Computed values

| formula | symmetry | system | functional | remark | result |
|---|---|---|---|---|---|
| CaCo₅Zn₇ | No. 5 | neutral vacancy on the Co sublattice (V(Co)) (next to 3 Co and 7 Zn), 26-atom cell, chemical potentials of the pure elements | HSE06 | doubtful: it includes the strain energy of another functional's geometry | E_form 1.33 eV |
| LuSn₂ | - | (001) film, ≈8 Å thick, Lu → Sc substitution at the outermost Lu sites | HSE06 | - | E_vac − E_F 4.06 eV |
| (010) BaSr₅O₆ surface | No. 12 | slab thickness = 11.0 Å | r2SCAN | - | IP 3.16 eV |
| RhSbO4 | P21/c | - | PBEsol | - | electron effective mass 0.55 m0 |
| TiRhPtAu | I-4m2 | (100) surface, 7.9 Å film | PBEsol | - | N(E) within ~0.2 eV of E_F 0.751 states/eV per atom |
| MgAg8Sn2 | C2/m | (110) surface, 7.9 Å film | MS-B86bl | doubtful: it includes the strain energy of another functional's geometry | specific surface energy 0.91 J/m² |
| Fe₂Pt₅Ni₃ | No. 123 | Cu replacing Ni (Cu(Ni)) (site 1 of 2), 8.33% Cu substitution | r2SCAN | - | N(E) within ~0.4 eV of E_F 0.878 states/eV per atom; DOS spin polarization near E_F -59.32 %; total magnetic moment per cell 43.17 μB; maximum site-projected spin moment 3.316 μB |
| MnFe₂CuTe₄ | No. 111 | - | PBEsol+DMFT | not the ground state | largest lasting magnetic moment of any d shell in the paramagnetic regime 3.037 μB; largest instantaneous d-electron local moment 3.334 μB |
| Cs4SrCaMg2Bi4 | I-42m | - | HSE06 | - | formation energy -0.69 eV atom⁻¹ |
| (110) CdAs₂ surface | No. 33 | slab thickness = 9.9 Å | PBEsol | - | theoretical min. direct gap 0.987 eV |
| W₂ReMoS₆Se₂ | - | sheet | r2SCAN | - | formation energy -0.72 eV atom⁻¹ |
| Li₂O | No. 225 | Re replacing Li (Re(Li)), substituted fraction x = 1/32 | HSE06 | - | energy of substitution 8.28 eV |
| Nb₂Ge | No. 140 | - | PBEsol | - | N(E) within ~0.4 eV of E_F 0.712 states/eV per atom |
| beta-RbCrCl₃ | - | - | r2SCAN+rVV10 | not the ground state | magnetic moment 0.80 μB/atom |
| Cs₂Ni₃S₄ | No. 194 | Li replacing Ni (Li(Ni)), substituted fraction x = 1/12 | PBEsol | doubtful: the moment doesn't fit the electron count, so bands are partly filled on this k-mesh | total magnetic moment per cell 0.834 μB; maximum site-projected spin moment 0.224 μB |
| Ga₇AlN₆P₂ | No. 8 | - | PBEsol | - | N(E) within ~0.4 eV of E_F 0.035 states/eV per atom |
| Cr3Si-type V₃Pt | - | Al replacing Pt (Al(Pt)), 12.5% Al substitution | HSE06 | - | N(E) within ~0.4 eV of E_F 0.615 states/eV per atom |
| Ga₂BiSbS₄ | No. 10 | - | PBEsol | - | mean atomic volume 21.8 Å^3/atom |
| BaMg₂Sb₂ | No. 139 | neutral vacancy on the Sb sublattice (V(Sb)), supercell of 45 atoms | r2SCAN | - | average outward displacement of the defect's nearest neighbors -0.036 Å; largest atomic shift in the host crystal 0.230 Å |
| (110) V₂MoMn surface | No. 216 | slab thickness = 8.3 Å | SevenNet-0 (machine-learned potential) | - | specific surface energy 2.78 J/m² |
| (110) Ni₅Ga₄Al surface | No. 123 | slab thickness = 8.2 Å | LDA | - | E_vac − E_F 4.86 eV |
| In7As5Sb2 | Immm | neutral As vacancy (site 1 of 3), 28-atom cell, from the pure elements | MACE-MPA-0 (machine-learned potential) | - | E_form 0.06 eV |
| La₃IrIn₃Sn₂ | No. 189 | - | rev-vdW-DF2 | - | N(E) within ~0.4 eV of E_F 0.438 states/eV per atom |
| (010) TaPd₆Cu₅ surface | No. 65 | slab thickness = 5.9 Å | r2SCAN+SOC | - | E_vac − E_F 4.58 eV |